DFT results

Within HSE06, HgZnSn2Bi4 (I-4) is found to have an electronic density of states near the Fermi level (within about 0.2 eV) of 0.051 states/eV per atom. Co2AgAl (#156) (+2% [1-100] uniaxial strain) was studied in AM05, where its electronic density of states near the Fermi level (within about 0.2 eV) equals 0.818 states/eV per atom, its Fermi velocity averaged over the Fermi surface equals 2.899 10⁵ m/s, its spin polarization near E_F equals -50.05 % and its largest on-site spin moment equals 1.814 μ_B. Within vdW-DF3-opt1, Ta4MoPd (#123) is found to have an electronic density of states near the Fermi level (within about 0.2 eV) of 0.926 states/eV per atom. Sc3ZrO (Pm-3m) was studied in OFR2, where its electronic density of states near the Fermi level (within about 0.2 eV) equals 1.423 states/eV per atom. Within LDA, WPt3In2 (#123) (at the lattice parameters of WNi3In2) is found to have an electronic density of states near the Fermi level (within about 0.2 eV) of 0.528 states/eV per atom. Within LDA (VWN), BaMgCu2P2 (#164) is found to have an electronic density of states near the Fermi level (within about 0.2 eV) of 0.121 states/eV per atom. Ru2Ga2Ge (#164) was studied in r2SCAN+D3(BJ)-ATM, where its electronic density of states near the Fermi level (within about 0.2 eV) equals 0.467 states/eV per atom. Within MS-PBEl, SrGa3Si (I4mm) (on the lattice of SrAl3Si) (remark: doubtful) is found to have an electronic density of states near the Fermi level (within about 0.2 eV) of 0.300 states/eV per atom. ZrWMoN2 (#9) was studied in r2SCAN, where its electronic density of states near the Fermi level (within about 0.2 eV) equals 0.380 states/eV per atom. Y3GaSe2 (#71) was studied in PBEsol, where its electronic density of states near the Fermi level (within about 0.2 eV) equals 0.229 states/eV per atom, its polycrystalline shear modulus in the Voigt-Reuss-Hill approximation equals 45.50 GPa, its E_Hill equals 113.9 GPa, its Poisson's ratio ν_H in the Hill approximation equals 0.252, its longitudinal sound velocity v_l (polycrystalline) equals 4.863 km s⁻¹ and its aggregate shear-wave velocity V_S equals 2.802 km s⁻¹. Within PBEsol, LaRhGa6 (#123) is found to have an electronic density of states near the Fermi level (within about 0.2 eV) of 0.335 states/eV per atom, a polycrystalline shear modulus in the Voigt-Reuss-Hill approximation of 41.10 GPa, an E_Hill of 107.7 GPa, a C11 of 154.5 GPa, a C12 of 52.89 GPa and a C13 of 72.27 GPa. Within LDA, MgPbCdCuTe4 (#10) is found to have an electronic density of states near the Fermi level (within about 0.2 eV) of 0.458 states/eV per atom. Si7C (#115) (biaxially strained by -2.4% in the (110) plane, cell otherwise fixed) was studied in GFN1-xTB (tight binding), where its electronic density of states near the Fermi level (within about 0.2 eV) equals 0.042 states/eV per atom, its total energy per atom referenced to zero strain equals 16.97 meV/atom and its mean biaxial stress (tension positive) equals -6.337 GPa. Within HSE06, Zr4Ag3In (#123) is found to have an electronic density of states near the Fermi level (within about 0.2 eV) of 0.869 states/eV per atom. Pb5C4Ge (#8) was studied in LDA, where its electronic density of states near the Fermi level (within about 0.2 eV) equals 0.089 states/eV per atom. Within LDA, Pt2S2SeTe (#156) (remark: doubtful: it relaxed to a cell whose proportions differ from the given one's by over 8%) is found to have an electronic density of states near the Fermi level (within about 0.2 eV) of 0.295 states/eV per atom. ordered Mg1.5Zn0.5Cu (#65) was studied in PBEsol, where its electronic density of states near the Fermi level (within about 0.2 eV) equals 0.288 states/eV per atom, its polycrystalline shear modulus in the Voigt-Reuss-Hill approximation equals 33.42 GPa, its E_Hill equals 86.47 GPa, its ħω_p (directional average) equals 7.984 eV, its directionally averaged resistivity–mean free path product equals 9.263 10⁻¹⁶ Ω m² and its Poisson's ratio ν_H in the Hill approximation equals 0.294. Within HSE06, TiNbGe (I4/mmm) (on the lattice of TiVGe) is found to have an electronic density of states near the Fermi level (within about 0.2 eV) of 0.381 states/eV per atom. TaWN (#129) was studied in optPBE-vdW, where its electronic density of states near the Fermi level (within about 0.2 eV) equals 0.263 states/eV per atom. Within r2SCAN, V5Mo2 (R-3m) (on the lattice of Nb5Mo2) is found to have an electronic density of states near the Fermi level (within about 0.2 eV) of 1.435 states/eV per atom. Within LDA+SOC, Sc2RuIn (#123) is found to have an electronic density of states near the Fermi level (within about 0.2 eV) of 0.373 states/eV per atom. Within rev-vdW-DF2, Ti2AgPdGa2 (#187) (under 12 GPa pressure) is found to have an electronic density of states near the Fermi level (within about 0.2 eV) of 0.690 states/eV per atom. V4GaGeC2 (#187) was studied in PBEsol, where its electronic density of states near the Fermi level (within about 0.2 eV) equals 0.539 states/eV per atom, its polycrystalline shear modulus in the Voigt-Reuss-Hill approximation equals 127.2 GPa, its E_Hill equals 313.8 GPa, its C11 equals 340.6 GPa, its C12 equals 97.88 GPa and its C13 equals 142.0 GPa. Within TM, In3BN2P2 (#156) is found to have an electronic density of states near the Fermi level (within about 0.2 eV) of 0.104 states/eV per atom.